## ZnCd3S3Te(11-20) surface in P3m1, 6.2 Å thick layer
r2SCAN meta-GGA results
surface energy σ: 0.29 J/m2